Simulation summary

r²SCAN run on Nb in Fd-3m finished: D(E) averaged from about 0.2 eV below to about 0.2 eV above E_F = 0.959 states/eV per atom, VRH shear modulus G = 48.63 GPa, E_Hill = 133.7 GPa, stiffness matrix element C11 = 251.0 GPa, stiffness matrix element C12 = 141.7 GPa, stiffness matrix element C44 = 44.97 GPa [experiment: Nb (Im-3m): shear modulus 38 GPa (annealed); Nb (bcc, Im-3m): Young's modulus 103.95 GPa (293 K)]